Simulation summary

HSE06 run on wurtzite ZnO (space group P63mc), Ag on Zn's site next to a vacancy of Zn, net spin 1 μB at charge 0 and 0 μB at charge -1 (remark: a lower electronic state was found; such energies were too low in their lab check) finished: vertical PL energy, conduction band electron captured by the defect at q = 0 = 0.93 eV, vertical photoionisation energy for electron release from charge state -1 = 2.45 eV, vertical transition energy for radiative hole capture, initial charge state -1 = 0.10 eV, vertical optical ionization energy, hole to the valence band, initial charge state 0 = 1.61 eV
one-shot HSE06 on r2SCAN+rVV10 orbitals and geometries run on substrate-free Hf0.5Zr0.5O2 film with a thickness of 8 cation layers, cut parallel to the (101) plane of the polar Pca21 crystal, polar axis along c, alternating Hf and Zr planes, 3 HF adsorbed per 37 Å² surface cell on each side (remark: not checked against measurements; the bare film is only metastable; it may have no barrier to the lower form; sensitive to the arrangement of H; only metastable) finished: ionisation energy minus that of the adsorbate-free film (taken from the bulk valence band edge, mean of both sides) = 0.57 eV
rev-vdW-DF2//r2SCAN+rVV10 run on bare TiN(100), etch step O3(g) → O (on 1 Ti) + O2 (on 2 Ti) (O3 breaking its O-O bond), 1.16 nm² cell (remark: not checked against measurements) finished: barrier height measured from the adsorbed state = 0.00 eV, transition-state energy relative to the separated reactants = -4.35 eV, reverse reaction barrier = 2.77 eV
LDA run on bilayer of α-In2Se3-type Ga2Te3 (fourfold side up) on α-In2Se3-type Ga2Te3 (fourfold side down) in AbBcA BcAaB stacking, atomic planes listed from the bottom, A/B/C for anions and a/b/c for cations (remark: not checked against measurements; rough, as the gap is nearly or fully closed; a layer's own planes slip at some shifts, so it may keep its form only by symmetry) finished: E_v vs. top-surface vacuum level = -4.406 eV, vacuum-aligned CBM (top-side vacuum reference) = -4.520 eV
HSE06 on r2SCAN geometries run on amorphous oxide of Ga and Zn in the atomic ratio 1:5, O atom (bonded to 1 Ga and 2 Zn at 1.81 to 1.93 Å), quenched sample no. 5, free of defects (remark: such values missed their lab check; a learned potential made the glass) finished: ¹⁷O quadrupolar coupling constant C_Q = 4.14 MHz
r2SCAN+rVV10 run on monoclinic (P21/c) HfO2 with Al on 3.12% of the cation sites, Y on 3.12% of the cation sites and compensating vacancies on 1.56% of the O sites, stress-free, one quasi-random Hf30AlYO63 cell (remark: not checked against measurements) finished: energy difference from the polar Pca2_1 phase, E − E(Pca2_1) = -43.3 meV per formula unit
r2SCAN+rVV10 run on AlN(0001) (0.75 ML OH and 0.25 ML H2O filling the Al top sites) + 1.0 HF adsorbed per nm², in-plane supercell area: 1.00 nm2 (remark: a rebuilt layer, which a real surface needn't reach; the polar slab has an unscreened field; the starting surface has a lower form) finished: q_H from Bader charge analysis, averaged over added H with 1 N in the first coordination shell = 0.32 e, d_H-N (avg.), added H bound to 1 N = 1.015 Å
TASK run on C on O's site with added H near the interface of amorphous HfO2 on amorphous InGaZnO4, 3.1 Å into the amorphous InGaZnO4 from interface 1 (remark: one site in one model; one charge is only metastable; the glass itself may hold the carrier; the passivant doesn't stay bonded at the defect; includes a wider rearrangement of the stack; an unsure charge correction; its depth differs with its charge; the same calculation in HSE06 missed its lab check) finished: thermodynamic transition level ε(+7/+3) relative to the valence band maximum of amorphous InGaZnO4 = 2.52 eV, thermodynamic transition level ε(+5/+4) relative to the valence band maximum of amorphous InGaZnO4 = 2.65 eV
rev-vdW-DF2 run on cyclo[CH2CH2CHCHCH] on the Si-terminated ZrSi2 (021) facet (axis convention c < a < b) finished: shortest adsorbate-to-substrate C–Zr bond distance = 2.84 Å, shortest adsorbate-to-substrate C–Si bond distance = 1.95 Å, longest C-C bond length in the adsorbate = 1.55 Å
r2SCAN run on cuprite dicopper oxide, H in an interstitial position, spin magnetic moments of 0 and 1 μB in charge states +1 and 0, respectively, metastable in charge state 0 (remark: such energies were too low in their lab check) finished: vertical photoionisation energy for electron release from charge state 0 = 0.77 eV
LAK on r2SCAN geometries run on SrTiO3 in the cubic Pm-3m structure with 3.7% of the Ti atoms replaced by Hf (6.2×10²⁰ cm⁻³), neutral dopants arranged periodically, fixed undoped r2SCAN cell, without spin-orbit interaction (remark: not checked against measurements; forms that distort the whole host were lower) finished: free carriers per dopant in the host bands = 0.00
transition-state theory on RPBE//r2SCAN+rVV10 run on β-Si3N4(0001) with NH2 and NH coverages of 6.0 and 6.0 nm⁻², etch step (*N)SnF3 + HCl(g) → *NH + SnClF3(g) (HCl breaking the last Sn-N back bond; once the site has reacted with 2 HF; Sn in place of the reacting Si atom; the site also has a dative bond to *NH; the site also has a dative bond to *NH2), lateral cell size: 1.50 nm² (remark: r2SCAN+rVV10 missed its lab check on barriers; a higher saddle may lie on the way; a proton is already shared or passed in the adsorbed state; the saddle covers only a later part of the step) finished: log₁₀ of the surface reaction rate constant k (s⁻¹) from the adsorbed state at 25 °C = -6.5, log₁₀ of the surface reaction rate constant k (s⁻¹) from the adsorbed state at 250 °C = 1.8, log₁₀ of the surface reaction rate constant k (s⁻¹) from the adsorbed state at 600 °C = 6.2
LAK ΔSCF on r2SCAN geometries run on orthorhombic Hf0.5Zr0.5O2 between TiN(111) electrodes with 5.6 more O per nm², added Si atom (bonded to 4 O at 1.62 to 1.66 Å; 3.2 Å into the orthorhombic Hf0.5Zr0.5O2 from the electrode's outer plane that the polarization points away from) at Si on Zr's site (3.2 Å into the orthorhombic Hf0.5Zr0.5O2 from the electrode's outer plane that the polarization points away from) in a stack (remark: atoms' shifts narrowly missed their lab check; one small model of the interface; the oxide has a head-to-head domain wall; the oxide's binding energies are probably too high) finished: Fermi-level-referenced Si 2p binding energy (calibrated with one measured line) = 103.59 eV
PBEsol run on Q³ α-cristobalite SiO2(101) surface (4.9 SiOH nm⁻²), band of the antisymmetric C-H stretch of CH3 bonded to Si (6 modes per cell) at the reacting site before the step O-SiMe3* + ZnEt2 → O-ZnEt* + SiMe3Et (earlier: SiMe3(NMe2) binds at O-H and loses NMe2 as HNMe2), slab model with a cell area of 1.6 nm² (remark: not checked against measurements; rough, from few k-points) finished: IR band intensity per simulation cell (sum over both field directions parallel to the surface) = 15 km/mol
r2SCAN run on WC (tungsten monocarbide) (space group P-6m2), interstitial P diffusion, stable configuration: substitutional P on the C sublattice plus the ejected C atom (remark: not checked against measurements; the small cell strains the interstitial, raising its energy; the small cell strains the saddle, raising its energy; the barrier within one plane is at rougher settings; one hop wasn't confirmed by a DFT saddle, so a barrier may be higher) finished: classical (001) in-plane migration barrier (no ZPE) = 2.28 eV, ZPE-corrected diffusion barrier in the (001) plane = 2.26 eV
CCSD(T)//ωB97X-D3(BJ) run on metathesis reaction NbF5 + GeH4 → NbHF4 + GeH3F in the gas phase (remark: not checked against measurements) finished: heat of reaction ΔH at 298 K = 109.0 kJ mol⁻¹